DFT results

ωB97X-D3(BJ) gives gaseous MoCl3Br⁻ (quartet, anion of: bromotrichloromolybdenum) a zero-point energy of 0.106 eV, a harmonic frequency of the softest vibrational mode of 43 cm⁻¹ and a largest harmonic wavenumber of 396 cm⁻¹.